Computed values

Formula; Symmetry; System; Method; Remark; Result
Re adatom on free-standing 1H-MoSe2 monolayer with a Mo monovacancy; -; -; rev-vdW-DF2 on r2SCAN+rVV10 geometries; "the same calculation in r2SCAN+rVV10 missed its lab check; a second code binds it more weakly"; −ΔE_ads at the most stable site, relative to the free atom 12.04 eV
Ru–I pair (neutral atoms, isolated); -; lowest state found, referenced to the free atoms; scalar-relativistic LDA; not checked against measurements; energy relative to the separated atoms at R = 2.4 Å -3.825 eV
hcp Re; -; -; GGA-PBEsol; "not checked against measurements; the lattice has imaginary phonons at 295 K in one or more functionals"; "ballistic-limit conductance per cross-sectional area, current crossing the (0001) plane 1.54 ×10¹⁵ S/m²; ballistic-limit conductance per cross-sectional area, current crossing the (10-10) plane 1.16 ×10¹⁵ S/m²; ballistic-limit conductance per cross-sectional area, current crossing the (11-20) plane 1.16 ×10¹⁵ S/m²; ballistic-limit conductance per cross-sectional area, current crossing the (10-11) plane 1.26 ×10¹⁵ S/m²; ballistic conductance per area, mean over all planes 1.29 ×10¹⁵ S/m²"
H/Si(100)-(2×1) at 1 ML coverage (one H on each dimerized Si); -; gain peak (mostly the umbrella of CH3 bonded to Si) in the infrared difference spectrum (after less before, reacting groups only, field normal to the surface, 20 cm-1 line width) of the step Si-H* + SiMe3(NMe2) → Si-SiMe3* + HNMe2, cell area 1.2 nm²; r2SCAN+rVV10; "not checked against measurements; this method's intensities are noisy on Si and Ge, and weak ones by twofold or more; the product may have lower forms"; IR intensity increase ΔI per cell, as one line of the same peak height 5.8 km/mol
aqueous complexation reaction [Ba(H2O)9]2+ + NH3 = [Ba(NH3)(H2O)8]2+ + H2O; -; -; ωB97M-V/C-PCM//B3LYP-D4 with no outer waters; the same calculation in ωB97M-V/SMD missed its lab check; common logarithm of the equilibrium binding constant at 25 °C -1.4
Ir; Fm-3m; open step along [11-2] on the (111) surface, unreconstructed, one layer high, from the vicinal (354) surface with terraces 10.8 Å wide; GGA-PBEsol; such dipoles came out smaller than the few measured ones; step dipole moment per repeat unit (positive when it reduces the work function) 0.384 D
polar orthorhombic (Pca21) ZrO2 with Al on 3.12% of the cation sites and Ta on 3.12% of the cation sites; -; stress-free, one quasi-random Zr30AlTaO64 cell, single domain, axis 1 the long one and 3 along the polarization as counted from fluorite; HSE; not checked against measurements; "piezoelectric strain coefficient d33 -1.7 pm/V; piezoelectric strain coefficient d31 -6.6 pm/V; piezoelectric strain coefficient d32 -2.4 pm/V; piezoelectric strain coefficient d15 -5.7 pm/V; piezoelectric strain coefficient d24 8.5 pm/V; d33,f of a substrate-clamped film along the c axis -3.97 pm/V"
interstitial Zn impurity in carbon-doped silicon oxide (SiCOH) with 2 CH3 per 3 Si; -; net charge +1, mean of per-cell minimum-energy sites; r²SCAN; the glass is a bond-switching model; "atoms-in-molecules (AIM) charge on Zn 0.80 e; net magnetic moment (spin) 1 μ_B"
3C-SiC; F-43m, #216; native Si interstitial, 3C polytype, charge +1, spin 1/2, about Cs symmetry, nucleus: Si with 3 C at 1.77 to 1.98 Å and 4 Si at 2.14 to 2.39 Å, part of the defect, 2.14 Å from the atom with the most spin; HSE; "this charge is never the stable one; the state is in doubt"; "spin density integrated over the atom's Voronoi cell 0.021 electrons; net s-electron spin within the atom's projector augmented-wave sphere 0.003 electrons; N_p↑ − N_p↓ in the atom's PAW sphere 0.008 electrons; d-orbital spin population in the atom's PAW sphere 0.004 electrons"
amorphous InGaZnO4; -; "Ga atom (neighbours O at 1.80, 1.87, 1.87 and 1.89 Å; nearest metal Ga at 3.12 Å; 3.16 Å from the defect) at interstitial H (charge 0; as H on metal; nearest metals Zn at 1.9 Å, In at 2.7 Å, Ga at 2.9 Å, Ga at 3.2 Å and In at 3.2 Å)"; r²SCAN; "a learned potential made the glass; the structure isn't a minimum in HSE06; this form is never the stable one in HSE06"; "s-channel spin population in the atom's projector augmented-wave sphere -0.001 electrons; n_p↑ − n_p↓ within the atomic PAW sphere -0.001 electrons; d-orbital spin population in the atom's PAW sphere 0.001 electrons"
gaseous W(NH2); -; name: amidotungsten; B2GP-PLYP-D3(BJ)//ωB97X-D3(BJ); a ground state's spin is unsure; E_el(S = 5/2) − E_el(S = 3/2) 0.25 eV
Σ37 (743)[-111] symmetric tilt grain boundary in CsCl-type NiAl; -; -; GGA-PBEsol; "not checked against measurements; a lower structure may exist; may depend on the cell's size"; W_sep (work of separation) 3.33 J/m^2
gas-phase dissociative electron attachment e⁻ + Ga(OiPr) → Ga⁻ + OiPr; -; -; ωB97M-V//ωB97X-D3(BJ); "not checked against measurements; an atom's spin-orbit lowering may be too small"; reaction threshold energy from thermochemistry at 0 K 3.92 eV
CH2FCH2 + F⁺ + 2e⁻ channel in the electron ionization of gas-phase CH2FCH2F; -; parent molecule: 1,2-difluoroethane; ωB97M-V//ωB97X-D3(BJ); -; reaction threshold energy from thermochemistry at 0 K 22.22 eV
atomic Br adlayer on Si-terminated NbSi2(10-12); -; surface cell area 1.53 nm²; rev-vdW-DF2; "not checked against measurements; the surface itself rearranges; may be far too high, as forms that rebuild the surface were set aside"; average formation energy per adsorbate with respect to Br2 gas, 10.4 adsorbates/nm² -1.36 eV
V–I pair (neutral atoms, isolated); -; CM-frame energies, classical scattering off the repulsive wall of the lowest electronic state found; scalar-relativistic Hartree-Fock; not checked against measurements; "transport cross-section σ_tr at E = 100 eV 4.89 Å²; transport cross-section σ_tr at E = 300 eV 2.96 Å²; transport cross-section σ_tr at E = 1000 eV 1.50 Å²; transport cross-section σ_tr at E = 3000 eV 0.771 Å²"
a 5-atom Mn cluster on bare TiN(111), ending in Ti; -; lowest form found, unreacted with the surface; RPBE; "the same calculation in r2SCAN+rVV10 missed its lab check; the slab's magnetism may be an artefact"; "average binding energy per atom of the supported cluster, free-atom reference (positive = bound) 2.93 eV; energy to split into supported clusters of 3 and 2 atoms 0.31 eV"
gas-phase reaction HCOOH → HCO + OH; -; -; a collision-limit estimate on r2SCAN-D4//PBE0-D3(BJ) with Lindemann falloff; not checked against measurements; log10 of the upper limit to the rate constant in s⁻¹ at 300 °C in 100 Pa of N2 -26.4
reaction Al(N(CH3)2)(CH3)* → Al(CH3)* + N(CH3)2* on Mo(111); -; -; harmonic transition-state theory on optB88-vdW//rev-vdW-DF2; the same calculation in rev-vdW-DF2 missed its lab check on barriers; "log10 of the forward rate constant in s⁻¹ at 200 °C 8.9; log10 of the forward rate constant in s⁻¹ at 300 °C 9.7; log10 of the forward rate constant in s⁻¹ at 400 °C 10.3; log10 of the site-normalized backward rate constant in s⁻¹ at unit coverages, 300 °C 9.8"
a-InGaO (In:Ga = 3:1); -; In atom (bonded to 6 O at 2.10 to 2.51 Å), quenched structure 4, no defects; r²SCAN; "such values missed their lab check, which had only other elements; a learned potential made the glass; the sign means little, as η is near 1"; "nuclear quadrupole interaction constant C_Q(¹¹⁵In) -162 MHz; η (EFG) 0.94"
the gas-phase ion-pair formation e⁻ + SiPhF2 → SiPhF⁺ + F⁻ + e⁻; -; -; B2GP-PLYP-D3(BJ)//ωB97X-D3(BJ); not checked against measurements; reaction threshold energy from thermochemistry at 0 K 9.96 eV
Al(CH3CH(CH2)CH3)(CH3CH(CH3)O) adsorbed on Al-terminated Al3Ti(110); -; -; rev-vdW-DF2; -; "nearest-neighbour Al_ads–Ti_surf distance 2.72 angstrom; nearest-neighbor distance from adsorbate Al to surface Al 2.82 angstrom; nearest-neighbour O_ads–Al_surf distance 1.89 angstrom; d_Al–C of the adsorbed species 2.00 angstrom; max. C-C bond length (adsorbate) 1.54 angstrom; d_Al–O of the adsorbed species 1.88 angstrom"
oxygen atom adsorbed on the (111) surface of aluminum; -; 2.0 O atoms per nm², energetically preferred site; r2SCAN+rVV10 on rescaled rev-vdW-DF2 geometries; the same calculation in rev-vdW-DF2 missed its lab check on pure metals; adsorption energy of O relative to H2O(g) − H2(g) (negative = exothermic) -2.18 eV
amorphous Al2O3 with 7.2 F per nm²; -; reaction Al* + 3 F* + CH4(g) → Al vacancy + AlF2(CH3)(g) + HF(g) at a top Al atom (originally bonded to 2 O and 2 F), 1.11 nm² cell; HSE06-D3(BJ)//r2SCAN+rVV10; "r2SCAN+rVV10 missed its lab check on which materials etch; one patch of a glass that a learned potential made; the surface is metastable, as it has a lower form"; overall reaction energy per atom removed 4.84 eV